DFT results

magnesium oxide, substitutional Er on the Mg site, defect charge of +1 by DFT (PBEsol) -> distance from Er to O (the 6 nearest O) 2.17 Å, stretching force constant between Er and O (the 6 nearest O) 6.2 eV/Å²